{"compound": "Ag4MgCdGe2Te8", "space_group": "P-4", "method": "r2SCAN meta-GGA", "bulk modulus [GPa]": 42}